crystal  system  functional  remark  result
TiN(111), with a full layer of NH in the places of the next N  reaction N-H* + Hf(NEtMe)4 → N-Hf(NEtMe)3* + HNEtMe (Hf(NEtMe)4 = tetrakis(ethylmethylamido)hafnium), 1.47 nm² cell  RPBE//r2SCAN+rVV10  r2SCAN+rVV10 missed its lab check on barriers; from a constrained structure, not a true saddle  barrier height measured from the adsorbed state 2.15 eV; E_TS − E(separated reactants) 2.97 eV
amorphous Si3N4 with 4.3 F and 4.3 NH per nm²  reaction Mo(PhEt)2 → Mo(PhEt)* + PhEt (Mo(PhEt)2 = bis(ethylbenzene)molybdenum), 1.16 nm² cell  rev-vdW-DF2//r2SCAN+rVV10  r2SCAN+rVV10 missed its lab check on barriers; a lower path may exist; crowded by its periodic images; from a constrained structure, not a true saddle; its edge-sharing tetrahedra may be unusually reactive; one patch of a glass that a learned potential made; the slab has a lower form  barrier height measured from the adsorbed state 1.94 eV
(2×1)-O/W(110) with 1/2 ML of O at 3-fold sites  reaction MoOCl4 → MoOCl3* + Cl*, lateral cell area: 1.13 nm²  r2SCAN+rVV10  this method missed its lab check on barriers; a structure isn't fully relaxed; includes a rearrangement of the surface  barrier height measured from the adsorbed state 0.02 eV
a-HfO2 with an OH site density of 6.7 sites/nm²  reaction SiH3(nBu) → SiH2(nBu)* + H* (with one of the surface's OH pulled off it and onto the Si in the product's settled form, so that the unit has no bond to the surface; SiH3(nBu) = butylsilane), lateral cell area: 1.19 nm²  rev-vdW-DF2//r2SCAN+rVV10  r2SCAN+rVV10 missed its lab check on barriers; one patch of a glass that a learned potential made  barrier height measured from the adsorbed state 1.05 eV; E_TS − E(separated reactants) 0.34 eV
Mo(110), with half a layer of O in threefold hollows (2×1)  reaction MoO2Cl2 → MoO2Cl* + Cl*, 1.12 nm² cell  rev-vdW-DF2//r2SCAN+rVV10  r2SCAN+rVV10 missed its lab check on barriers; a bond of the adsorbed molecule is much longer than in the gas; a lower path may exist; its electronic state is in doubt; other bonds change too; the path was followed in a higher electronic state  barrier height measured from the adsorbed state 0.43 eV
clean Ru(0001) surface  reaction C2H5S2* → C2H4 + HS* + S* at a full inhibitor layer of 1,2-ethanedithiol (bound by ethanedithiol → C2H5S2* + ½ H2; 3.2 per nm²), lateral cell area: 1.57 nm²  r2SCAN+rVV10  this method missed its lab check on layers' densities and losses  E_a 0.27 eV
amorphous MoO3 with 4.1 OH per nm² (a model of molybdenum's native oxide), carrying the product of O-H* + Ru(tmm)(CO)3 → O-Ru(CO)3(tmm·H)*  reaction Ru(CO)3(tmm·H)* + H2 → Ru(CO)2(tmm·H)(H2)* + CO, lateral cell area: 1.46 nm²  HSE06-D3(BJ)//r2SCAN+rVV10  not checked against measurements; one patch of a glass that a learned potential made; the ligand could probably leave far faster unaided  barrier height measured from the adsorbed state 1.50 eV; E_TS − E(separated reactants) 1.28 eV
hydroxylated wz-ZnO(0001) slab with a bridging OH surface density of 5.6 nm⁻²  reaction Hf(NEtMe)4 → Hf(NEtMe)3* + NEtMe* (with further changes of bonds; Hf(NEtMe)4 = tetrakis(ethylmethylamido)hafnium), lateral cell area: 1.08 nm²  optB88-vdW//r2SCAN+rVV10  r2SCAN+rVV10 missed its lab check on barriers; crowded by its periodic images; includes a rearrangement of the surface; the polar slab has an unscreened field  barrier height measured from the adsorbed state 0.65 eV
Si(100)-(2×1), with one H on each dimer atom, carrying the product of Si-H* + MoCp2H2 → Si-MoH2(C5H5)* + CpH  reaction MoH2(C5H5)* + H2 → MoH3* + CpH, 1.18 nm² cell  rev-vdW-DF2//r2SCAN+rVV10  not checked against measurements; a barrierless path may exist; a higher saddle may lie on the way; the precursor's own reaction is doubtful; the saddle covers only part of the step  barrier height measured from the adsorbed state 1.39 eV; E_TS − E(separated reactants) 1.34 eV
clean Cu(111) surface  reaction Ru(tmm)(CO)3 → Ru(CO)3* + tmm* (Ru(tmm)(CO)3 = tricarbonyl(trimethylenemethane)ruthenium), lateral cell area: 0.88 nm²  optB88-vdW//r2SCAN+rVV10  r2SCAN+rVV10 missed its lab check on barriers; a lower, reacted state exists; crowded by its periodic images; the saddle covers only part of the step; the saddle may be that of another motion  barrier height measured from the adsorbed state 0.09 eV
product state of O-H* + Mo(PhEt)2 → O-Mo(PhEt)(PhEt·H)* on a-SiO2 at 4.1 OH nm⁻²  reaction Mo(PhEt)(PhEt·H)* + H2 → MoH(PhEt)(PhEt·H)* + H* (with that H on an atom that held the fragment, and then MoC16H22 leaves to the gas), lateral cell area: 1.45 nm²  rev-vdW-DF2//r2SCAN+rVV10  not checked against measurements; a lower path may exist; an approximate top, which may be no true saddle; one patch of a glass that a learned potential made; the precursor's own reaction is doubtful; the saddle covers only part of the step; the slab has a lower form  barrier height measured from the adsorbed state 0.96 eV; E_TS − E(separated reactants) 0.88 eV
Ge(100)-(2×1):H with one H per dimer atom  reaction Ge-H* + SiHCl3 → Ge-SiHCl2* + HCl, lateral cell area: 1.28 nm²  rev-vdW-DF2//r2SCAN+rVV10  r2SCAN+rVV10 missed its lab check on barriers  barrier height measured from the adsorbed state 1.55 eV; E_TS − E(separated reactants) 1.28 eV
native cobalt oxide, modelled as wurtzite CoO(0001) with 5.7 bridging OH/nm²  reaction Mo(PhEt)2 → C16H19Mo* + H* (by C-H scission; Mo(PhEt)2 = bis(ethylbenzene)molybdenum), lateral cell area: 1.40 nm²  r2SCAN+rVV10  this method missed its lab check on barriers; a lower path may exist; a spin crossing wasn't calculated; a structure isn't fully relaxed  barrier height measured from the adsorbed state 1.88 eV; E_TS − E(separated reactants) 0.76 eV
Ru(0001) surface covered by disordered RuO2 with 3.8 OH/nm² (Ru native-oxide model)  reaction HfCpCl3 → Hf(C5H5)Cl2* + Cl* (HfCpCl3 = trichloro(cyclopentadienyl)hafnium), lateral cell area: 1.57 nm²  rev-vdW-DF2//r2SCAN+rVV10  r2SCAN+rVV10 missed its lab check on barriers; a structure isn't fully relaxed; an unconfirmed saddle; includes a change of the surface's moments; its electronic state is in doubt; one patch of a glass that a learned potential made  barrier height measured from the adsorbed state 0.43 eV
clean Co(0001) surface  reaction RuCpEt(CO)2 → C9H9O2Ru* + H* (by C-H scission; RuCpEt(CO)2 = dicarbonyl(cyclopentadienyl)(ethyl)ruthenium), lateral cell area: 0.84 nm²  r2SCAN+rVV10  this method missed its lab check on barriers  barrier height measured from the adsorbed state 0.35 eV; E_TS − E(separated reactants) -1.94 eV
H-covered Si0.5Ge0.5(100)-(2×1) in which both atoms of every dimer carry one H each  reaction Ge-H* + Ru(dmbd)(CO)3 → Ge-Ru(CO)3(dmbd·H)* (Ru(dmbd)(CO)3 = tricarbonyl(2,3-dimethylbutadiene)ruthenium), lateral cell area: 1.22 nm²  r2SCAN+rVV10  this method missed its lab check on barriers; one random arrangement of the alloy; the saddle may be that of another motion  barrier height measured from the adsorbed state 1.39 eV; E_TS − E(separated reactants) 0.82 eV